Formula  Space group  System  Theory  Remark  Result  experiment
SrCdSiS4  #82  -  r2SCAN+rVV10  -  E_f -1.3 eV atom⁻¹  -
Sr2LaF7  #156  -  HSE06  -  calculated smallest valence-to-conduction band separation at the same k-point 8.55 eV; ρ 4.96 g cm⁻³  -
BaCaTi2O6  #160  -  r2SCAN  -  ρ 4.97 g cm⁻³; signed distance to the hull of all other phases (positive above) 50 meV/atom; crystal binding energy relative to isolated atoms 6.43 eV atom⁻¹  -
KLi2Bi  #194  -  HSE06  -  calculated smallest valence-to-conduction band separation at the same k-point 0.61 eV  -
MoN  P-6m2  -  PBEsol  -  E_f -0.6 eV atom⁻¹  MoN (phase not stated): formation enthalpy = -70 kJ/mol
Sr2ThS3  P63/mmc  -  r2SCAN+rVV10  -  E_f -2.3 eV atom⁻¹  -
Ir2BeGa  #225  nonmagnetic calculation  r2SCAN  -  E_f -0.5 eV atom⁻¹  -
CeRhAs  I41md  -  r2SCAN  -  ρ 8.38 g cm⁻³; signed distance to the hull of all other phases (positive above) 20 meV/atom; crystal binding energy relative to isolated atoms 5.33 eV atom⁻¹; DOS at the Fermi level 1.32 per eV per atom  -
NaLi4F5  #166  -  TASK  -  calculated E_gap 11.8 eV  -
W6Co16Si7  #225  -  r2SCAN  -  ρ 11.20 g cm⁻³; crystal binding energy relative to isolated atoms 5.58 eV atom⁻¹  -
LaRhH6  #216  -  r2SCAN  -  atomic volume 12 Å³/atom  -
Zr2VH6  #129  -  r2SCAN  -  ρ 5.45 g cm⁻³; signed distance to the hull of all other phases (positive above) 30 meV/atom; crystal binding energy relative to isolated atoms 3.83 eV atom⁻¹; DOS at the Fermi level 0.20 per eV per atom  -
half-Heusler LiMgSb  -  -  r2SCAN  -  atomic volume 24 Å³/atom  -
K2NpF8  #139  -  r2SCAN  the magnetic order is undecided  maximum local magnetic moment 0.94 Bohr magnetons; μ0M 0.05 T; energetic preference for ferromagnetism over the lowest-lying alternative ordering 0.0 meV per magnetic atom  -
ScNi2Ge  #194  -  r2SCAN  -  E_f -0.6 eV atom⁻¹  -
Heusler Ru2TiAl  -  -  anisotropic Eliashberg theory in PBEsol  -  anisotropic Eliashberg Tc 1.8 K  -
K2FeIO6  #166  -  HSE06  -  net magnetic moment μ 0.0 μB/atom  -
Sr2CuO4  #139  -  r2SCAN+rVV10, harmonic  -  softest optical mode frequency at the Γ point (r2SCAN, negative for an unstable mode) 129 1/cm; max. phonon frequency at q = 0 (r2SCAN, without NAC) 572 1/cm; minimum r2SCAN phonon frequency at cell-doubling zone-boundary points (negative if imaginary) 67 1/cm; r2SCAN most negative phonon frequency (0 if no imaginary modes) 0 1/cm; maximum phonon wavenumber at the r2SCAN level 585 1/cm; avg. phonon freq. (DFT, r2SCAN) 289 1/cm  -
NaCrO(SO4)  #15  -  r2SCAN+U  -  ρ 3.49 g cm⁻³; signed distance to the hull of all other phases (positive above) 137 meV/atom  -
BiMgO2Br  #99  -  r2SCAN+rVV10  -  E_f -1.9 eV atom⁻¹  -
TaMoO4  #109  element: Mo  PBEsol+U+V (U and V by linear response)  -  largest atomic magnetic moment from PBEsol+U+V 1.63 Bohr magnetons  -
LiTcGe4  #140  nonmagnetic calculation  r2SCAN  -  shear modulus G 52 GPa; E 125 GPa  -
(H3O)2LiAl3F12  #166  -  r2SCAN+rVV10  -  net magnetic moment μ 0.0 μB/atom  -
SnO2  #44  -  r2SCAN  -  net magnetic moment μ 0.0 μB/atom  -
NaScS2  #141  -  r2SCAN  -  ρ 2.80 g cm⁻³; signed distance to the hull of all other phases (positive above) 86 meV/atom; crystal binding energy relative to isolated atoms 4.69 eV atom⁻¹  -
Eu2AlTaO6  #12  -  PBE  -  atomic volume 12 Å³/atom  -
MoBr2Cl  #15  -  r2SCAN  -  atomic volume 26 Å³/atom  -
IrSiS  #14  -  r2SCAN+rVV10  -  ρ 8.83 g cm⁻³; signed distance to the hull of all other phases (positive above) -35 meV/atom; crystal binding energy relative to isolated atoms 5.89 eV atom⁻¹  -
K2Co2HCl5  #25  -  r2SCAN+U+rVV10  -  E_f -1.3 eV atom⁻¹  -
Ag2TcBr6  #225  -  r2SCAN  -  ρ 5.23 g cm⁻³; signed distance to the hull of all other phases (positive above) 210 meV/atom; crystal binding energy relative to isolated atoms 2.54 eV atom⁻¹  -
Tl2IBr  #123  -  r2SCAN+rVV10  -  atomic volume 39 Å³/atom  -
Mg2IrH5  #63  -  r2SCAN+rVV10  -  E_f -0.4 eV atom⁻¹  -